## underdense amorphous InGaZnO4 of density 5.53 g/cm³, O atom (bonded to 1 In, 1 Ga and 2 Zn; 3.14 Å from the defect) at an O vacancy holding two H (charge +2; as one H on metal and a hydroxyl; the missing O was bonded to 4 In; nearest metals In at 2.3 Å, In at 2.3 Å, In at 2.3 Å, In at 2.6 Å and Ga at 3.6 Å)
r2SCAN results
remark: not checked against measurements; a learned potential made the glass; without the cell's charged background, about 0.2 eV higher per unit of positive charge; with the core hole its sign may differ
initial-state ΔBE(O 1s) vs. the O mean in the defect-free film: 0.02 eV
ΔE_B(O 1s, initial state) with respect to the same site in the defect-free cell: 0.29 eV